Calculations on monoclinic ScBiFe2O6 (scandium bismuth iron oxide) (space group C2/m, monoclinic) with WC yield an electronic DOS in a window of about ±0.2 eV centered on the Fermi energy of 0.521 states/eV per atom, a degree of spin polarisation around EF of -41.97 % and a maximum local spin moment of 1.641 Bohr magnetons. Calculations on orthorhombic NbTa3Si4 (niobium tantalum silicide) (space group Pmmm, orthorhombic) (at 10 GPa) with DFT-LDA yield an electronic DOS in a window of about ±0.2 eV centered on the Fermi energy of 0.403 states/eV per atom.